compound  space group  case  theory  electron affinity χ [eV]
SnMgNa2Se4(100) slab  I-4, no. 82  17.2 Å thick  GGA-PBEsol  4.2